Simulation summary

According to r2SCAN+U, Ce7IrBr12 [R-3] has an ω<sub>p</sub> of 0.38 eV, an RMS Fermi velocity of 0.52 ×10⁵ m/s, an electrical resistivity times electron MFP of 239 ×10⁻¹⁶ Ω m², a lowest plasma frequency ω<sub>p</sub> of 0.30 eV, a largest principal plasma frequency of 0.41 eV and a ρλ product along the best axis of 239 ×10⁻¹⁶ Ω m².